Calculated properties

Q: What does r2SCAN+SOC give for CuWTi2(110) surface [P4/mmm, tetragonal] (4.5 Å film)?
A: The calculated VBM–CBM gap is 0.00 eV.

Q: What does HSE06 give for the (010) surface of InPd4Sb3 [Imm2] (5.6 Å film)?
A: The calculated VBM–CBM gap is 0.00 eV.

Q: What does r2SCAN-L give for MnCr2V(100) surface [I4/mmm, tetragonal] (10.0 Å film)?
A: The calculated VBM–CBM gap is 0.00 eV.

Q: What does HSE06+D3 give for a 2D sheet of RhBiBr6 [C2, monoclinic] (1 layer)?
A: The calculated VBM–CBM gap is 2.85 eV.

Q: What does HSE12s give for Zn2Cd3Se2Te3(100) surface [Imm2, orthorhombic] (8.7 Å film)?
A: The calculated VBM–CBM gap is 2.16 eV.

Task: estimate the HSE06 result for Sn2Al3PtCa3 [P-62m, hexagonal].
Answer: calculated VBM–CBM gap 0.00 eV

Q: What does r2SCAN+rVV10 give for VNb3O10 [Pm, monoclinic]?
A: The calculated VBM–CBM gap is 2.24 eV.

Q: What does HISS give for a (10-10) film of Y2Pt4InAl (about 8 Å thick, with Ag for the outermost Pt)?
A: The calculated VBM–CBM gap is 0.00 eV.

Measurements on bulk Rh3Pu (AuCu3 type, Pm-3m) find a band gap of 0 eV (metallic, no gap).
Task: estimate the HISS result for Rh3Pu(111) surface [Pm-3m, cubic] (11.4 Å film).
Answer: calculated VBM–CBM gap 0.00 eV

Task: estimate the mBEEF result for the (100) surface of KAgF5 [C2/m] (12.7 Å film).
Answer: calculated VBM–CBM gap 0.00 eV

Task: estimate the HSE06 result for the (100) surface of MgPdAu6 [I4/mmm] (4.0 Å film).
Answer: calculated VBM–CBM gap 0.00 eV

Task: estimate the HSE06 result for ZnBa3N2O(110) surface [P4/mmm, tetragonal] (5.7 Å film).
Answer: calculated VBM–CBM gap 1.33 eV